RPBE predicts that the (100) surface of TiSe (Pnma) (9.6 Å film) (remark: doubtful: the cells may differ in a second way, such as a distortion that only some of them made, so their differences needn't come from the stated change) has a vacuum work function of 4.56 eV. rev-vdW-DF2 gives the orthorhombic MoGe₂ (001) surface (8.5 Å film) a N(E) within ~0.2 eV of E_F of 0.496 states/eV per atom. DFT (PBE) gives the ordered NiGe₀.₅Si₀.₅ (010) surface (Pmc2₁) (5.6 Å film) a vacuum work function of 4.11 eV. r2SCAN meta-GGA gives the ordered W₀.₅Mo₀.₅Si₂ (100) surface (Cmmm) (9.0 Å film) a surface energy σ of 2.36 J/m². DFT (PBEsol) predicts that P substituting for Ge in GeSi7 (Pmm2) (1 in 4) has a lattice parameter a of 3.843 Å, a lattice constant b of 7.687 Å, a c lattice constant of 5.441 Å, a mean dopant–neighbour distance over the 4 closest atoms of 2.332 Å and a relative variation of the volume per atom of -1.204 %. DFT (PBEsol) gives the Ga₃AsSb₂ (100) surface (I4̄m2) (4.2 Å film) an ionisation energy of 4.82 eV. PET-OMAD-S (machine-learned potential) gives the Nb₃N₅ (001) surface (Cmcm) (5.2 Å film) a surface energy σ of 1.77 J/m². PBE+D3(BJ) predicts that K₂O (P3̄) has a m_e* of 0.36 mₑ.